Hg₂CdO₃ (mercury cadmium oxide) (space group Cmc2₁) by DFT (r2SCAN) (remark: without LO-TO splitting) => highest Γ-point phonon frequency 457 cm-1
PbSn₄Se₅ (lead tin selenide) (space group C2/m) by SevenNet-l3i5 (machine-learned potential) (remark: without LO-TO splitting) => highest Γ-point phonon frequency 137 cm-1